First-principles data

RbKHg2F6 [Pmc21] was studied in DFT-r2SCAN, where its ion-clamped dielectric constant (r²SCAN) equals 2.75. Within DD-RSH-CAM, orthorhombic AgLi2KP2O7 [C222_1, orthorhombic] is found to have a calculated E_g (DD-RSH-CAM) of 7.90 eV. triclinic Bi2Sb2F15 [P1, triclinic] was studied in HSEsol, where its calculated direct band gap equals 5.22 eV, its calculated E_gap with SO coupling equals 4.92 eV, its theoretical density equals 5.01 g/cm³ and its decomposition energy (negative if stable) equals 5 meV per atom. cubic CoBe intermetallic [Pm-3m, cubic] was studied in DFT-r2SCAN, where its maximum local magnetic moment equals 0.51 μB, its saturation magnetization equals 0.31 T and its abs(P(E_F)) equals 64 %. Within DFT-r2SCAN, a (041) slab of orthorhombic CoCu2In3 intermetallic [Cmmm, orthorhombic] is found to have a specific surface energy of 1.04 J m-2. Within DFT-r2SCAN, orthorhombic LaSn intermetallic [Cmcm, orthorhombic] is found to have a theoretical density of 6.63 g/cm³, a decomposition energy (negative if stable) of -21 meV per atom, a cohesive energy of 4.52 eV atom⁻¹ and a DOS at E_F of 0.72 per eV per atom. Within DFT-r2SCAN, monoclinic nickel vanadium tungsten oxide Ni3VW2O12 [P2/c, monoclinic] is found to have a magnetization M of 0.28 μ_B/atom. Within DFT-r2SCAN, monoclinic Na16Ce9O27 [Cm, monoclinic] is found to have a theoretical density of 4.58 g/cm³ and a cohesive energy of 5.13 eV atom⁻¹.